We ran DFT (r2SCAN) on neutral antisite Rh on the Al sublattice (8-fold site) in Rh5CuAl4 in P4/mmm (vs. pure elements, 40 atoms/cell) and found that its defect formation enthalpy ΔHf is 3.55 eV.
We ran hybrid DFT (HSE06) on neutral antisite Ga on the Sc sublattice in ScGa3Al2N6 in P-4m2 (vs. pure elements, 48 atoms/cell) and found that its defect formation enthalpy ΔHf is 2.06 eV.
We ran vdW-DF-cx on a neutral Ga vacancy (next to 2 P and 2 Sb) in InGa2P2Sb in Cm (36-atom cell, from the pure elements) (remark: doubtful: it includes the strain energy of another functional's geometry) and found that its defect formation enthalpy ΔHf is 2.27 eV.
When a neutral C vacancy in CaLa2CBi in P4/mmm (30-atom cell, from the pure elements) is calculated with DFT (r2SCAN), the defect formation enthalpy ΔHf is 1.20 eV.
When a neutral Pd vacancy defect (site 5 of 5) in Pd12In3Sn in P4/mmm (vs. pure elements, 32 atoms/cell) is calculated with DFT-PBEsol, the defect formation enthalpy ΔHf is 1.20 eV.
We ran hybrid DFT (HSE06) on a neutral Zn vacancy defect (site 1 of 2) in Cd2Hg3Zn2Te7 in Cm (vs. pure elements, 42 atoms/cell) (remark: doubtful: it includes the strain energy of another functional's geometry) and found that its defect formation enthalpy ΔHf is 3.12 eV.
When a neutral Se vacancy defect in Cd3Se2Te in I-4m2 (vs. pure elements, 30 atoms/cell) is calculated with hybrid DFT (HSE06), the defect formation enthalpy ΔHf is 3.19 eV.
When a neutral O vacancy (site 3 of 6) in ScZn3GaO6 in R3m (33-atom cell, from the pure elements) is calculated with SevenNet-0 (machine-learned potential), the defect formation enthalpy ΔHf is 4.64 eV.